Computed values

Within HSE06 ΔSCF on r2SCAN geometries, a Zn atom (neighbours O at 1.84, 1.84 and 1.89 Å; nearest metal Zn at 2.90 Å; 2.14 Å from the defect) at an O vacancy (charge +2; the missing O was bonded to 2 In and 2 Zn; nearest metals Zn at 2.1 Å, Zn at 2.5 Å, In at 2.5 Å, Zn at 2.9 Å and In at 2.9 Å) in amorphous In-Zn oxide (In:Zn = 1:3) (remark: not checked against measurements; a learned potential made the glass; includes a lasting rearrangement of the glass; without the cell's charged background, about 0.2 eV higher per unit of positive charge) is found to have a Zn 2p core-level binding energy shift relative to the Zn average in the defect-free film of 0.75 eV.

Within r2SCAN meta-GGA, hafnium-site erbium in monoclinic HfO$_{2}$ in P2$_{1}$/c, #14 (charge state -1) is found to have a nearest-neighbor Er–O distance (2 O atoms) of 2.15 Å, a radial force constant k$_{r}$ between Er and each of its 2 nearest O neighbours of 6.3 eV/Å², an Er–O distance (3rd nearest O atom) of 2.22 Å, an Er–O bond-stretching force constant k (3rd closest O atom) of 4.5 eV/Å², a distance between Er and its 4th closest O neighbour of 2.25 Å and an Er–O stretching force constant for the 4th nearest O atom of 3.2 eV/Å².

Within r2SCAN+rVV10 on rescaled rev-vdW-DF2 geometries, interstitial oxygen just below the silicon-terminated (011) surface of IrSi (axes b < a < c, weakest-bound O of an adlayer of 10.2 atoms/nm² (8 per cell) moved into its most stable site no more than 2.15 Å below the surface, other O atoms left on the surface) (remark: the same calculation in rev-vdW-DF2 missed its lab check on pure metals; the layer reconstructs the surface, and other reconstructions may be lower; a whole plane shifted sideways, so it may depend on the slab's size) is found to have an energy referenced to oxygen adsorbed on the surface of 1.23 eV.

Within rev-vdW-DF2, the reaction RuF5* → RuF4* + F* on Al-terminated RuAl(100) precovered with 4.7 C2H5 per nm² (supercell area of 1.07 nm²) (remark: the layer rearranges into a higher form than its reference, and a lower one may exist) is found to have a Ru–F distance in the transition state, breaking bond of 2.68 Å, a ν$_{imag}$ of the transition state (magnitude, slab frozen) of 193 1/cm, a net atomic Bader charges summed over the adsorbate in the transition state of -3.25 e and a ZPVE correction to the forward barrier height of -0.04 eV.